{"formula": "freestanding HfO2 membrane with (-111) faces and 6 cation layers, derived from the monoclinic P21/c polymorph", "case": "bare, doped with 1 Ce for Hf per 44 Å² cell, dopants in the second cation layer", "xc": "r2SCAN+rVV10", "remark": "not checked against measurements", "solution energy (taking up fluorite CeO2 and giving off monoclinic HfO2) [eV per Ce]": 0.980, "E_vac offset change vs. undoped film (dopant-side face − far face) [eV]": 0.00}